Within r2SCAN+rVV10, Fd-3m SrPd2(110) on Cmcm BaPd(010) is found to have a work of separation (WoS) of 1.67 J/m², a shortest nearest-neighbor distance across the interface of 2.71 Å and a contact potential of 1.72 eV.

Within r2SCAN+rVV10, orthorhombic calcium orthostannate (101) on cubic aluminum phosphide (110) is found to have a work of separation (WoS) of 1.38 J/m², a shortest nearest-neighbor distance across the interface of 1.75 Å and an interface dipole potential step ΔV of -1.75 eV.

Within r2SCAN+rVV10, rutile iridium oxide (100) on cubic MgPd(110) is found to have a work of separation (WoS) of 3.38 J/m², a shortest nearest-neighbor distance across the interface of 2.07 Å and a contact potential of 1.89 eV.

two-layer LiNH3I was studied in r2SCAN+rVV10, where its reversible work of separation per unit interface area equals 0.291 J/m², its shear stiffness equals 12.0 GPa/nm and its interlayer distance between facing atomic planes equals 0.789 Å.